amorphous HfO2 with 6.7 OH per 100 Å² of surface, reaction O-H* + HfCp(NMe2)3 → O-Hf(C5H5)(NMe2)2* + HNMe2 (HfCp(NMe2)3 = (cyclopentadienyl)tris(dimethylamido)hafnium) at a full inhibitor layer of trichloro(propyl)silane (bound by Si(nPr)Cl3 + H* → SiC3H7Cl2* + HCl; 2.5 per nm²), 1.19 nm² surface unit cell, gas-phase pressure of 10 Pa
functional: transition-state theory on HSE06-D3(BJ)//r2SCAN+rVV10
remark: not checked against measurements; a higher saddle may lie on the way; a spectator ligand has slipped on or left its metal; an unconfirmed saddle; one patch of a glass that a learned potential made; with estimated vibrations
Arrhenius activation energy of the surface reaction starting from the adsorbed state at 250 °C: 2.88 eV
log10 of the first-order rate constant for reaction of the adsorbed species, in s⁻¹, at 250 °C: -19.7
decadic logarithm of the reverse reaction rate constant, k in s⁻¹, at 250 °C: 8.8
log10 of the reaction probability per surface collision at 250 °C: -31.3

reaction Al(CH3)2* + TaI5* → Al(CH3)2I* + TaI4* on the Al-terminated Al3Ta(110) surface
functional: rev-vdW-DF2
remark: this method puts whole depositions too far uphill
reaction energy E_rxn, non-interacting separate adsorbates: -1.61 eV

bare Ge(111), with adatoms and rest atoms (2×2), etch step NF3(g) → F (on 1 Ge) + NF2 (near the surface, with no covalent bond to it) (NF3 breaking its N-F bond), 1.66 nm² slab cell
functional: RPBE//r2SCAN+rVV10
remark: not checked against measurements; the path was followed in a higher electronic state
E(TS) − E(adsorbed state): 0.18 eV
ΔETS (relative to the separated reactants): 0.32 eV
energy barrier for the back reaction: 1.73 eV
overall barrier height, max(Ej − Ei) for state j after state i: 0.32 eV

the gas-phase protolysis SiH3N(CH3)2 + HI → SiH2IN(CH3)2 + H2
functional: PW6B95-D3(BJ)//ωB97X-D3(BJ)
remark: the same calculation in ωB97M-V missed its lab check on activation energies
H(TS) − H(separated reactants) at 298 K on the singlet (S = 0) surface: 94.8 kJ/mol

dissociative ionization of gas-phase GaCl(OH)2 by electron impact to give Ga(OH)2⁺ + Cl + 2e⁻
functional: CCSD(T)//ωB97X-D3(BJ)
remark: not checked against measurements
thermodynamic threshold energy at 0 K: 12.09 eV

the gas-phase reaction ZrCl3(NHiPr) → ZrCl3(NH2) + propene
functional: CCSD(T)//PBE0-D3(BJ)
remark: not checked against measurements
enthalpy of reaction at 298 K: 79.9 kJ/mol

Ir self-diffusion along the Σ3 (111)[1-10] symmetric tilt grain boundary in fcc Ir
functional: RPBE
remark: the same calculation in r2SCAN missed its lab check
activation enthalpy of diffusion in the [1-10] direction, including any defect formation enthalpy: 3.39 eV
activation enthalpy of diffusion in the [11-2] direction, including any defect formation enthalpy: 3.39 eV
minimum activation energy over directions, referenced to bulk diffusion: -0.68 eV

alpha-SnO, Cu_Sn
functional: HSE06
remark: this charge state isn't settled
minimum Cu–O interatomic distance in charge state -1: 2.14 Å
magnitude of the Cu displacement from its lattice site for defect charge -1: 0.40 Å